When the reaction Ga(hfac)2* + F* + Hhfac(g) → Ga(hfac)3* + HF(g) at the added Ga atom (originally bonded to 6 F) on GaF3(01-12) with one added GaF3 unit (2.01 nm² cell) is calculated with ωB97M-V//r2SCAN+rVV10 (remark: not checked against measurements; a state may be metastable), the reaction energy of the ligand's uptake is 0.05 eV.

We ran r2SCAN + T-matrix and Boltzmann transport on an Er substitutional in silicon (charge state +1, off-center Er, free-carrier scattering neglected, defect concentration 1×10²⁰ cm⁻³) (remark: this method missed its lab check on dopants that give free carriers; rough, as its electronic state depends on the k-points; sensitive to a small gap between the defect's levels) and found that its mean phonon-defect scattering rate from the mass change alone (1 THz) is 0.84 ns⁻¹, its mean phonon-defect scattering rate from the mass change alone (1.5 THz) is 6.9 ns⁻¹, its mean phonon-defect scattering rate from the mass change alone (2 THz) is 57 ns⁻¹, its mean phonon-defect scattering rate from the mass change alone (3 THz) is 220 ns⁻¹, its mean phonon-defect scattering rate from the mass change alone (4 THz) is 80 ns⁻¹ and its mean phonon-defect scattering rate from the mass change alone (6 THz) is 71 ns⁻¹.